{"formula": "Ru4Cu3YO12", "sg": "Im-3", "xc": "r2SCAN+U", "shear modulus [GPa]": 91, "Young's modulus [GPa]": 241}
{"formula": "Sr2La3Ti2V2N10", "sg": "I4/mmm", "case": "double counting: fixed, bands: pbesol, kelvin: 600", "xc": "PBEsol+DMFT at 600 K with a fixed double counting, paramagnetic", "paramagnet's gap by DMFT [eV]": 0.0, "mass enhancement by DMFT": 1.10, "electronic heat capacity coefficient γ by DMFT, per formula unit [mJ/(mol K²)]": 4.8, "paramagnet's largest lasting local moment along one axis by DMFT [μB]": 0.09, "largest instantaneous local moment along one axis by DMFT [μB]": 1.61}
{"formula": "TiSi2N4", "sg": "R-3m", "xc": "DFT-r2SCAN", "net magnetic moment [μB/atom]": 0.0}
{"formula": "In3Sr2N2", "sg": "C2/m", "xc": "DFT-r2SCAN", "net magnetic moment [μB/atom]": 0.0}
{"formula": "Mn3Y2P4", "sg": "P21/m", "xc": "r2SCAN+rVV10", "volume [Å³/atom]": 20}
{"formula": "anhydrite (calcium sulfate)", "xc": "DFT-r2SCAN", "shear modulus [GPa]": 34, "Young's modulus [GPa]": 87, "lab value": "shear modulus 29.1 GPa (anhydrite, isotropic polycrystalline average), Young's modulus 87 GPa (anhydrite)"}
{"formula": "Ti2BaAs2", "sg": "I4/mmm", "xc": "DFT-r2SCAN", "volume [Å³/atom]": 24}
{"formula": "Pd5Ni2Ca9Li2N4", "sg": "Pmm2", "xc": "DFT-r2SCAN", "net magnetic moment [μB/atom]": 0.0}
{"formula": "ZnHg2O3", "sg": "Cc", "xc": "r2SCAN+rVV10", "net magnetic moment [μB/atom]": 0.0}
{"formula": "NiCu3O5", "sg": "P-1", "xc": "r2SCAN+U", "theoretical band gap [eV]": 0.3}
{"formula": "ZnGa2SnO6", "sg": "R3", "case": "no spin", "xc": "DFT-r2SCAN", "formation energy [eV/atom]": -1.9}
{"formula": "NaZnBi", "sg": "F-43m", "xc": "HSE06 with spin-orbit coupling", "separation of the Weyl points nearest the Fermi level by HSE06 [Å⁻¹]": 0.00, "log10 of the conduction electrons per cm³ at 300 K by HSE06": 20.0}